Calculated properties

DFT (PBEsol) predicts that the neutral aluminum vacancy (VAl) (site 2 of 3) in InAlN2 (Cm, monoclinic) (36-atom cell) has a mean outward shift of the defect site's first shell of neighbours of 0.254 Å and a largest shift of a host atom of 0.321 Å.
DFT (PBE) predicts that a neutral carbon-on-aluminum antisite (CAl) in Ti4CdAlC2 (P-6m2, hexagonal) (32-atom cell) has a mean outward shift of the defect site's first shell of neighbours of -0.035 Å and a largest shift of a host atom of 0.141 Å.